First-principles data

PBE predicts that strontium aluminum tantalate (Sr$_{2}$AlTaO$_{6}$) (space group P4/mmm) has an a-axis length of 3.962 angstrom, a unit-cell edge length c of 7.891 angstrom, a crystallographic density D$_{x}$ of 6.423 g/cm3, an average nearest-neighbor distance of 2.103 angstrom, a smallest first-neighbour distance of strontium of 2.613 angstrom and a d$_{max}$ from Sr to its first coordination shell of 2.992 angstrom.